Simulation summary

Q: What does r2SCAN meta-GGA give for orthorhombic Al2 La3 Ni3 in Pnma?
A: The electron occupation of the 3p subshell per aluminum atom is 2.2 and the Al 3p-band center vs. E_F (occupied states) is -2.19 eV.

Task: estimate the r2SCAN meta-GGA result for Nb5Si3 in I4/mcm.
Answer: electron occupation of the 4d subshell per niobium atom 4.3, Nb 4d-band center vs. E_F (occupied states) -2.61 eV, electron occupation of the 3p subshell per silicon atom 2.8 and Si 3p-band center vs. E_F (occupied states) -3.88 eV

Q: What does r2SCAN+U give for triclinic Cu1 Fe2 O24 P6 Ti3 in P1?
A: The electron occupation of the 3d subshell per copper atom is 9.1, the band center ε_3d − E_VBM of occupied Cu states is -2.24 eV, the electron occupation of the 3d subshell per iron atom is 6.1, the band center ε_3d − E_VBM of occupied Fe states is -3.83 eV, the electron occupation of the 3d subshell per titanium atom is 1.9 and the band center ε_3d − E_VBM of occupied Ti states is -5.68 eV.

Q: What does r2SCAN meta-GGA give for tetragonal ordered CaRuGe0.5Si0.5 in P4mm?
A: The electron occupation of the 3p subshell per silicon atom is 3.1 and the Si 3p-band center vs. E_F (occupied states) is -3.09 eV.

Task: estimate the r2SCAN meta-GGA result for cubic Ir1 Sn1 Zr1 in F-43m.
Answer: electron occupation of the 4d subshell per zirconium atom 2.8, Zr 4d-band center vs. E_F (occupied states) -2.03 eV, electron occupation of the 5d subshell per iridium atom 8.1, Ir 5d-band center vs. E_F (occupied states) -2.56 eV, electron occupation of the 5s subshell per tin atom 1.4 and Sn 5s-band center vs. E_F (occupied states) -7.54 eV

Q: What does r2SCAN+rVV10 give for triclinic K2 S4 Se5 in P1?
A: The electron occupation of the 3p subshell per potassium atom is 6.0, the band center ε_3p − E_VBM of occupied K states is -13.69 eV, the electron occupation of the 4p subshell per selenium atom is 4.2, the band center ε_4p − E_VBM of occupied Se states is -2.96 eV, the electron occupation of the 3p subshell per sulfur atom is 4.2 and the band center ε_3p − E_VBM of occupied S states is -3.89 eV.

Q: What does r2SCAN meta-GGA give for CaIrGe2 in Cmcm?
A: The electron occupation of the 5d subshell per iridium atom is 8.2, the Ir 5d-band center vs. E_F (occupied states) is -3.05 eV, the electron occupation of the 4s subshell per germanium atom is 1.5, the Ge 4s-band center vs. E_F (occupied states) is -9.14 eV, the electron occupation of the 4p subshell per germanium atom is 3.0 and the Ge 4p-band center vs. E_F (occupied states) is -3.52 eV.

Task: estimate the r2SCAN meta-GGA result for rhombohedral Ba3 La3 Nb1 O18 Ti4 in R3m.
Answer: electron occupation of the 3d subshell per titanium atom 2.0, band center ε_3d − E_VBM of occupied Ti states -2.97 eV, electron occupation of the 4d subshell per niobium atom 2.6, band center ε_4d − E_VBM of occupied Nb states -3.45 eV, electron occupation of the 2p subshell per oxygen atom 5.0 and band center ε_2p − E_VBM of occupied O states -1.99 eV

Q: What does r2SCAN+rVV10 give for tetragonal Au2 Cu1 In1 Te4 in I-42m?
A: The electron occupation of the 3d subshell per copper atom is 9.7, the Cu 3d-band center vs. E_F (occupied states) is -2.65 eV, the electron occupation of the 5d subshell per gold atom is 9.7, the Au 5d-band center vs. E_F (occupied states) is -4.18 eV, the electron occupation of the 5s subshell per indium atom is 1.2 and the In 5s-band center vs. E_F (occupied states) is -6.09 eV.

Task: estimate the r2SCAN+U result for rhombohedral Cl6 Cs1 Np1 in R-3m.
Answer: electron occupation of the 5p subshell per cesium atom 6.0, band center ε_5p − E_VBM of occupied Cs states -6.12 eV, electron occupation of the 6d subshell per neptunium atom 2.4, electron occupation of the 5f subshell per neptunium atom 3.7, band center ε_5f − E_VBM of occupied Np states -1.19 eV and electron occupation of the 3p subshell per chlorine atom 5.3

Q: What does r2SCAN meta-GGA give for Y4Pd15Sb in P4/mmm?
A: The electron occupation of the 5p subshell per antimony atom is 3.0 and the Sb 5p-band center vs. E_F (occupied states) is -4.92 eV.

Q: What does r2SCAN+rVV10 give for trigonal Br6 Cs2 Li1 Ru1 in P-3m1?
A: The electron occupation of the 5p subshell per cesium atom is 6.0, the band center ε_5p − E_VBM of occupied Cs states is -7.76 eV, the electron occupation of the 4d subshell per ruthenium atom is 6.8, the band center ε_4d − E_VBM of occupied Ru states is -2.23 eV, the electron occupation of the 4p subshell per bromine atom is 5.5 and the band center ε_4p − E_VBM of occupied Br states is -2.67 eV.

Q: What does r2SCAN+rVV10 give for orthorhombic C5H9NO3S in P2_12_12_1?
A: The electron occupation of the 2p subshell per nitrogen atom is 3.7, the band center ε_2p − E_VBM of occupied N states is -5.36 eV, the electron occupation of the 3p subshell per sulfur atom is 4.3 and the band center ε_3p − E_VBM of occupied S states is -2.12 eV.

Task: estimate the r2SCAN meta-GGA result for tetragonal Fe1 Ga2 Rh4 Y1 in P4/mmm.
Answer: electron occupation of the 4s subshell per gallium atom 1.1, Ga 4s-band center vs. E_F (occupied states) -7.31 eV, electron occupation of the 4p subshell per gallium atom 2.2 and Ga 4p-band center vs. E_F (occupied states) -3.67 eV

Task: estimate the r2SCAN meta-GGA result for rhombohedral Ag1 Ba1 In1 Pd1 in R3m.
Answer: electron occupation of the 5p subshell per barium atom 6.0, Ba 5p-band center vs. E_F (occupied states) -14.10 eV, electron occupation of the 4d subshell per palladium atom 9.5, Pd 4d-band center vs. E_F (occupied states) -2.80 eV, electron occupation of the 4d subshell per silver atom 9.8 and Ag 4d-band center vs. E_F (occupied states) -5.17 eV

Task: estimate the r2SCAN+U result for triclinic Ca1 Fe4 O16 P4 in P-1.
Answer: electron occupation of the 3d subshell per iron atom 5.9, band center ε_3d − E_VBM of occupied Fe states -5.16 eV, electron occupation of the 3p subshell per phosphorus atom 1.0, band center ε_3p − E_VBM of occupied P states -6.72 eV, electron occupation of the 2p subshell per oxygen atom 5.1 and band center ε_2p − E_VBM of occupied O states -4.50 eV

Task: estimate the r2SCAN meta-GGA result for tetragonal Cu2 Sc1 Zr2 in P4/mbm.
Answer: electron occupation of the 3d subshell per scandium atom 1.7, Sc 3d-band center vs. E_F (occupied states) -1.31 eV, electron occupation of the 4d subshell per zirconium atom 3.3, Zr 4d-band center vs. E_F (occupied states) -1.74 eV, electron occupation of the 3d subshell per copper atom 9.6 and Cu 3d-band center vs. E_F (occupied states) -3.69 eV

Task: estimate the r2SCAN meta-GGA result for monoclinic Cu2 Ga4 Sc3 in C2/m.
Answer: electron occupation of the 3d subshell per scandium atom 1.9, Sc 3d-band center vs. E_F (occupied states) -2.04 eV, electron occupation of the 3d subshell per copper atom 9.7, Cu 3d-band center vs. E_F (occupied states) -3.47 eV, electron occupation of the 4s subshell per gallium atom 1.1 and Ga 4s-band center vs. E_F (occupied states) -6.97 eV

Task: estimate the r2SCAN+rVV10 result for tetragonal Ba2 Ca1 Te2 in P4/mbm.
Answer: electron occupation of the 5p subshell per barium atom 6.0, Ba 5p-band center vs. E_F (occupied states) -14.76 eV, electron occupation of the 5s subshell per tellurium atom 1.9, Te 5s-band center vs. E_F (occupied states) -11.90 eV, electron occupation of the 5p subshell per tellurium atom 5.4 and Te 5p-band center vs. E_F (occupied states) -3.65 eV

Task: estimate the r2SCAN meta-GGA result for Sc2Co21B6 in Fm-3m.
Answer: electron occupation of the 3d subshell per scandium atom 2.0, Sc 3d-band center vs. E_F (occupied states) -2.43 eV, electron occupation of the 3d subshell per cobalt atom 7.8, Co 3d-band center vs. E_F (occupied states) -2.59 eV, electron occupation of the 2p subshell per boron atom 2.9 and B 2p-band center vs. E_F (occupied states) -4.62 eV

Task: estimate the r2SCAN+rVV10 result for rhombohedral Bi1 Pt4 Te8 in R-3m.
Answer: electron occupation of the 6s subshell per bismuth atom 1.9, Bi 6s-band center vs. E_F (occupied states) -11.11 eV, electron occupation of the 6p subshell per bismuth atom 2.9, electron occupation of the 5d subshell per platinum atom 8.8, Pt 5d-band center vs. E_F (occupied states) -4.20 eV and electron occupation of the 5s subshell per tellurium atom 1.9

Task: estimate the r2SCAN meta-GGA result for tetragonal Ba2 In3 Mg1 Sn4 in P-4m2.
Answer: electron occupation of the 5p subshell per barium atom 6.0, Ba 5p-band center vs. E_F (occupied states) -14.71 eV, electron occupation of the 5s subshell per indium atom 1.2, In 5s-band center vs. E_F (occupied states) -6.08 eV, electron occupation of the 5p subshell per indium atom 2.2 and In 5p-band center vs. E_F (occupied states) -3.70 eV

Task: estimate the r2SCAN meta-GGA result for orthorhombic La2 Pt8 Sn1 in Amm2.
Answer: electron occupation of the 5s subshell per tin atom 1.3, Sn 5s-band center vs. E_F (occupied states) -8.44 eV, electron occupation of the 5p subshell per tin atom 2.7 and Sn 5p-band center vs. E_F (occupied states) -3.78 eV

Task: estimate the r2SCAN+rVV10 result for monoclinic Au2 Br6 Ru1 in C2/c.
Answer: electron occupation of the 5d subshell per gold atom 9.7, Au 5d-band center vs. E_F (occupied states) -2.77 eV, electron occupation of the 4d subshell per ruthenium atom 6.6, Ru 4d-band center vs. E_F (occupied states) -3.08 eV, electron occupation of the 4p subshell per bromine atom 5.2 and Br 4p-band center vs. E_F (occupied states) -3.01 eV

Task: estimate the r2SCAN meta-GGA result for monoclinic P3 V4 in C2/m.
Answer: electron occupation of the 3d subshell per vanadium atom 4.1, V 3d-band center vs. E_F (occupied states) -2.20 eV, electron occupation of the 3p subshell per phosphorus atom 3.8 and P 3p-band center vs. E_F (occupied states) -4.38 eV

Q: What does r2SCAN+U give for monoclinic Cr1 O12 Sb1 Se4 in P2_1/c?
A: The electron occupation of the 4p subshell per selenium atom is 2.1, the band center ε_4p − E_VBM of occupied Se states is -5.46 eV, the electron occupation of the 2p subshell per oxygen atom is 4.8 and the band center ε_2p − E_VBM of occupied O states is -3.41 eV.

Q: What does r2SCAN meta-GGA give for MnRuIr4 in Pmmm?
A: The electron occupation of the 3d subshell per manganese atom is 5.6, the Mn 3d-band center vs. E_F (occupied states) is -3.05 eV, the electron occupation of the 4d subshell per ruthenium atom is 7.2, the Ru 4d-band center vs. E_F (occupied states) is -3.27 eV, the electron occupation of the 5d subshell per iridium atom is 7.9 and the Ir 5d-band center vs. E_F (occupied states) is -3.81 eV.

Q: What does r2SCAN+rVV10 give for monoclinic C13H13NO2 in Cc?
A: The electron occupation of the 2p subshell per carbon atom is 2.8, the band center ε_2p − E_VBM of occupied C states is -4.75 eV, the electron occupation of the 1s subshell per hydrogen atom is 0.7, the band center ε_1s − E_VBM of occupied H states is -5.21 eV, the electron occupation of the 2p subshell per oxygen atom is 4.6 and the band center ε_2p − E_VBM of occupied O states is -2.95 eV.

Task: estimate the r2SCAN+rVV10 result for monoclinic C2H10Ce2F10N2 in C2/c.
Answer: electron occupation of the 4f subshell per cerium atom 0.7, band center ε_4f − E_VBM of occupied Ce states -1.35 eV, electron occupation of the 2p subshell per carbon atom 3.0, band center ε_2p − E_VBM of occupied C states -3.27 eV, electron occupation of the 2p subshell per fluorine atom 5.5 and band center ε_2p − E_VBM of occupied F states -1.27 eV

Task: estimate the r2SCAN meta-GGA result for triclinic Al2 Ga4 Sn1 in P-1.
Answer: electron occupation of the 5s subshell per tin atom 1.5, Sn 5s-band center vs. E_F (occupied states) -6.18 eV, electron occupation of the 5p subshell per tin atom 2.1 and Sn 5p-band center vs. E_F (occupied states) -3.43 eV

Task: estimate the r2SCAN meta-GGA result for rhombohedral Cs3 Mo1 O8 Re1 in R3m.
Answer: electron occupation of the 2p subshell per oxygen atom 4.8 and band center ε_2p − E_VBM of occupied O states -2.02 eV

Task: estimate the r2SCAN meta-GGA result for hexagonal Pd3 Sc3 Zn2 in P6_3/mcm.
Answer: electron occupation of the 3d subshell per scandium atom 1.8, Sc 3d-band center vs. E_F (occupied states) -1.93 eV, electron occupation of the 4d subshell per palladium atom 9.4, Pd 4d-band center vs. E_F (occupied states) -3.65 eV, electron occupation of the 3d subshell per zinc atom 10 and Zn 3d-band center vs. E_F (occupied states) -7.35 eV